Computed values

antiferrodistortive strontium titanate, Re substitutional on Ti (ReTi), total magnetic moment 1 μB for q = +2 and 2 μB for q = +1; HISS (remark: depends on the cell's size; may include a distortion of the host itself; such barriers missed their lab check, and real ones can be far lower); electron capture barrier from Marcus theory (initial charge state +2) 0.04 eV; Marcus activation energy for hole capture by the defect in charge state +1 0.56 eV